formula  system  method  remark  result
bare TiN(100)  reaction GaMe3 → GaMe2* + Me* (GaMe3 = trimethylgallium) at a full inhibitor layer of aniline (bound by aniline → C6H6N* + ½ H2; 4.5 per nm²), 1.78 nm² cell  optB88-vdW//r2SCAN+rVV10  not checked against measurements  reaction energy (from the separated reactants to the adsorbed products) 1.34 eV
amorphous HfO2 with 6.7×10¹⁴ OH/cm²  reaction [C4H9S]* + LaCp3 → C5H5* + [C4H9S]La(C5H5)2 (LaCp3 = tris(cyclopentadienyl)lanthanum) at a full inhibitor layer of butanethiol (bound by BuSH + OH* → C4H9S* + H2O; 3.3 per nm²), less one molecule per cell,, 1.19 nm² cell  r2SCAN+rVV10  not checked against measurements; one patch of a glass that a learned potential made  reaction energy (from the separated reactants to the separated products) 2.04 eV